When Ce2Fe17N3 in R-3m, #166 is calculated with DFT (r2SCAN), the E_f is -0.26 eV atom⁻¹. We ran DFT (r2SCAN) on Ca6Al7O16F in I-42d, #122 and found that its E_f is -3.37 eV atom⁻¹. When CaPbSn2Cl8 in P-1 is calculated with r²SCAN shifted to the HSE06 gap+SOC, the n_∞ is 2.01, the ε_∞ is 4.04, the n(589 nm) is 2.09, the long-wavelength birefringence is 0.072, the birefringence at 589 nm is 0.082 and the V-number is 16. We ran r²SCAN+U on Mg2Ti4O9 in P-3c1, #165 and found that its cell volume per atom is 10.3 Å³/atom. When RbIn2NpI6 in R3 is calculated with r²SCAN+U, the convex hull distance ΔE_hull is 39 meV per atom and the calculated density is 4.39 g/cc. When GaTaO4 in Pna21 is calculated with DFT (r2SCAN), the convex hull distance ΔE_hull is 32 meV per atom, the cohesive energy per atom is 6.35 eV atom⁻¹, the calculated density is 8.18 g/cc and the ΔH_f (incl. SOC) is -2.653 eV atom⁻¹. When LaInGa2 in P4/mmm, #123 is calculated with DFT (r2SCAN), the lightness in the CIE L*a*b* color space is 89, the CIELAB a* is 0.00, the CIELAB b* (+ yellow, − blue) is 1 and the colour coordinate C* (CIELAB) is 1. When Ta2RuB2 in P4/mbm, #127 is calculated with DFT (r2SCAN), the E_f is -0.73 eV atom⁻¹.